compound	space group	system	method	remark	result
Cu/Cu(111), single adatom at an A-type step with alternating Cu and In edge atoms	-	-	r²SCAN+rVV10	this method missed its lab check on metal adatoms; the added element's arrangement is assumed; one such structure, met by chance	atomic adsorption energy with respect to the isolated atom, once incorporated into or reconstructing the surface -4.074 eV
hafnon (HfSiO4)	-	Ga_i, in the lowest-energy configuration along its migration path	HSE	not checked against measurements	algebraically smallest eigenvalue of Pij, the elastic dipole tensor, in the +1 charge state with EF at the valence-band edge (positive if the crystal expands) 7.3 eV; middle eigenvalue of the elastic dipole tensor, charge state +1, EF at the valence band maximum (positive for lattice expansion) 17.9 eV; P1 in the +1 charge state for EF = Ev (elastic dipole principal values ordered P1 ≥ P2 ≥ P3, positive for dilatation of the crystal) 24.7 eV
MoOBr2 adsorbed on Si-terminated t-MoSi2(112)	-	-	detailed balance with unit sticking on RPBE//rev-vdW-DF2	the same calculation in rev-vdW-DF2 missed its lab check on binding energies; some starts fell apart, so it may be short-lived	log10 of the thermal desorption rate constant k_des in s⁻¹ at 200 °C -9.1; log10 of the thermal desorption rate constant k_des in s⁻¹ at 300 °C -4.3; log10 of the thermal desorption rate constant k_des in s⁻¹ at 400 °C -0.9
the reaction cyclo[C(CHCH2)CHCHCHCH]* + O* → cyclo[C(CHCH)CHCHCHCH]* + OH* on Mo(110)	-	-	RPBE//rev-vdW-DF2	not checked against measurements	reaction energy for separately adsorbed reactants and products 0.79 eV
gaseous Ir(Me-amd)2	-	name: bis(N,N'-dimethylacetamidinato)iridium	r²SCAN-D4//ωB97X-D3(BJ)	not checked against measurements	vertical IP 5.94 eV
Ga2O3 in the amorphous state	-	Ga atom (with a share of the trapped electrons; neighbours O at 1.88, 1.97 and 1.99 Å; nearest metal Ga at 2.67 Å; 1.55 Å from the defect) at an O vacancy (charge 0; the missing O was bonded to 3 Ga; nearest metals Ga at 1.5 Å, Ga at 1.6 Å, Ga at 2.2 Å, Ga at 3.4 Å and Ga at 3.5 Å)	HSE06 ΔSCF on r²SCAN geometries	not checked against measurements; a learned potential made the glass	Ga 2p core-level shift (CLS) from the mean Ga binding energy in the pristine film -0.67 eV
m-phase HfO2(010) film between TiN(001) contacts	-	C on O's site (2.2 Å into the monoclinic HfO2(010) from the electrode's outer plane; nearest its centre are C at 0.0 Å, Ti at 2.0 Å and Hf at 2.1 Å) in a stack	PBEsol on r²SCAN geometries	atoms' shifts narrowly missed their lab check; one small model of the interface; the stack has a lower, rebuilt form; includes a wider rearrangement of the stack	defect-induced initial-state Ti 2p CLS of a single atom at 2.0 Å from the centre of the defect -0.05 eV; defect-induced Hf 4f BE shift without final-state effects (one atom 2.1 Å from the defect center, lower signed value of the 2 site types there) -0.75 eV; initial-state ΔBE(Hf 4f) due to the defect (single atom, higher ΔBE of 2 site types 2.1 Å from defect center) -0.48 eV; defect-induced initial-state Hf 4f CLS of a single atom at 2.4 Å from the centre of the defect -0.11 eV; defect-induced initial-state O 1s CLS of a single atom at 2.6 Å from the centre of the defect 0.10 eV; defect-induced initial-state O 1s CLS of a single atom at 2.7 Å from the centre of the defect -0.87 eV
gas-phase reaction CH3CH2OH + Si(CH3)(OSiH3)3 → CH4 + Si(OSiH3)3(OCH2CH3)	-	second reactant: a molecular model of a methyl; surface modeled: a low-k organosilicate	ωB97M-V//ωB97X-D3(BJ)	not checked against measurements	298 K activation enthalpy for the singlet channel measured from the separated-reactant asymptote 159.2 kJ/mol
uncharged aqueous species [YF3(H2O)4]	-	capped octahedral, singlet	ωB97M-V/SMD//B3LYP-D4 with 12 explicit outer waters	-	total intrinsic atomic orbital (IAO) charge on the outer waters 0.14 e
indium phosphide (InP)	-	O_P, neutral charge state with 1 unpaired electron	r²SCAN	-	off-center displacement of O 0.01 Å
gallium arsenide (GaAs)	-	nearest-neighbor H_i–B_Ga pair, lowest-energy configuration for each charge state	r²SCAN	-	ε(0/+) − Ev 0.15 eV; pressure dependence of the (+1/0) level above EV, d(ET − EV)/dP 11 meV/GPa; pressure coefficient of the (+1/0) transition level relative to the conduction band, as depth below the CBM 100 meV/GPa
the gas-phase ion-pair formation e⁻ + Se(vinyl) → Se⁻ + C2H3⁺ + e⁻	-	-	ωB97M-V//ωB97X-D3(BJ)	not checked against measurements	thermodynamic energy threshold E_thr at 0 K 9.67 eV
isolated slab with 6 metal-atom layers built from bulk P42/nmc Hf0.5Zr0.5O2 in the (101) orientation	-	clean (1×2) surface unit cell, Hf planes alternating with Zr planes, indexed to a 3.6 × 3.6 × 5.2 Å bulk cell	r²SCAN+rVV10	not checked against measurements	average M–O_2c bond length at the lower-vacuum-level surface 2.03 Å; average Bader charge of 2-fold cation-coordinated oxygen at the lower-vacuum-level surface -1.27 e; average M–O_3c bond length at the lower-vacuum-level surface 2.19 Å; average Bader charge of 3-fold cation-coordinated oxygen at the lower-vacuum-level surface -1.34 e; average M–O_4c bond length at the lower-vacuum-level surface 2.20 Å; average Bader charge of 4-fold cation-coordinated oxygen at the lower-vacuum-level surface -1.34 e
bare, unpassivated (-111) surface of the monoclinic polymorph of HfO2	-	surface Hf atom (bonded to 6 O, and to O of the adsorbate; 1.3 Å below the adsorbate-free surface's top heavy atom; one of 2 alike) beside intact adsorbed hexafluoroacetylacetone (enol), coverage = 0.76/nm2	r²SCAN ΔSCF on r²SCAN+rVV10 geometries	its lab check passed, but had no case like this; at best metastable, as a reacted form is lower; less sure for a transition metal in a compound	Hf 4f7/2 binding energy shift relative to the substrate peak -0.06 eV; initial-state term of ΔEB(Hf 4f7/2) relative to the substrate line -0.13 eV; final-state contribution to the Hf 4f7/2 core-level shift relative to the substrate peak 0.07 eV
asymmetric 47° (1 -1 0)/(-1 -5 2) boundary in a θ-CuAl2 bicrystal	-	-	GGA-PBEsol	not checked against measurements; sensitive to the k-points	grain boundary energy (γgb) 0.51 J/m2
gaseous HfCl(NMe2)3	-	name: chlorotris(dimethylamido)hafnium	B2GP-PLYP-D3(BJ)//ωB97X-D3(BJ)	not checked against measurements; the ion is at best metastable	anion VDE 0.84 eV
orthorhombic titanium silicide (TiSi2)	No. 70	Si-rich by 0.2 at.%, a < b < c	r²SCAN + transition-state theory with r²SCAN vibrations	this method missed its lab check on diffusion in compounds; leaves out a mechanism that could be faster; a lower path may exist	diffusion activation energy Q of Ti along [100] for net transport, not tracer diffusion, at 300 °C 4.30 eV; log10 D_Ti (cm²/s) at 100 °C, ∥ a, net transport, not tracer -60.5; log10 D_Ti (cm²/s) at 300 °C, ∥ a, net transport, not tracer -40.3; log10 D_Ti (cm²/s) at 400 °C, ∥ a, net transport, not tracer -34.7; pre-exponential term D0 of Ti diffusion along [100] (net transport, not tracer) 0.003 cm²/s; activation volume for net-transport (non-tracer) diffusion of Ti along the a axis 1.31 atomic volumes
individual Bi atom on a free-standing 1H-MoSe2 membrane with a defect cut from its upper face by removing one Mo and three Se atoms bonded to it	-	binding site reached from above the sheet	r²SCAN+rVV10	this method missed its lab check	atom height above the monolayer mid-plane 1.82 Å
dissociative electron attachment to gas-phase IF4 yielding IF3⁻ + F	-	-	ωB97M-V//ωB97X-D3(BJ)	not checked against measurements	thermodynamic energy threshold E_thr at 0 K -0.87 eV
SnSe2/CuInP2Se6 heterostructure (monolayer on polar monolayer)	-	√3×√3 supercell stacked on 1×1 with a 30° rotation, lattice mismatch taken up by the polar layer, whose dipole points away from the SnSe2 on its side without Cu	rev-vdW-DF2	not checked against measurements	Eb 17.66 meV/Å²; vdW gap d_vdW (atomic plane to atomic plane) 3.010 Å; electrostatic potential difference (top vacuum minus bottom vacuum) -0.440 V
addition channel of the gas-phase WOF4 + BH3 reaction leading to WH(BH2O)F4	-	-	CCSD(T)//ωB97X-D3(BJ)	not checked against measurements; its basis overbinds saddles with such heavy atoms, so the barrier is probably too low	298 K enthalpy of the transition structure for elementary step 2 of 2 on the singlet PES relative to infinitely separated reactants 12.3 kJ/mol
adsorbed MoO2Cl2 on clean MgO(100)	-	adsorbed as the whole molecule, 0.71 per square nanometre	ωB97M-V//r²SCAN+rVV10	not checked against measurements; a bond of the surface opens	electronic adsorption energy ΔE_ads, exothermic negative -1.70 eV
first transition state in the aqueous cleavage of the Si-O bond of Si(CH2Cl)(OH)2-OSiH3 (a cluster model of a low-k film or a silane's monolayer) by HF2⁻	-	3 further explicit waters, etchant at 1 mol/L, associative path; at this point: Si-F forms and H transfer	B3LYP-D4/C-PCM	-	silicon–oxygen separation along the bond to the leaving group 1.670 Å; unsigned wavenumber of the imaginary mode 143 cm-1; interatomic distance r(Si-F) for the developing bond 2.229 Å; angle between the forming bond and the leaving-group bond 175 degrees
bare Ta(110)	-	ordered monolayer of the thiol C10H5F17S (R-SH → RS* + ½ H2, R = 1H,1H,2H,2H-perfluorodecyl), 2.61 molecules per nm², 1 per cell	r²SCAN+rVV10 on rev-vdW-DF2 geometries	not checked against measurements	energy change per molecule on reaction of the gas with the uncoated surface (negative if energy is released) -4.01 eV; surface work function prior to functionalisation 5.02 eV